Computed values

With HSE06, we obtain for h-BN with C substitutions at B sites (0,-1), (0,0), (1,0) and N sites (-1,-2), (0,-1), (0,-2) under an applied strain of (−1%, −1%) a Huang–Rhys parameter S of 2.14, a Stark-effect dipole moment change of 12.2 D and a triplet level above the ground state of 1.43 eV.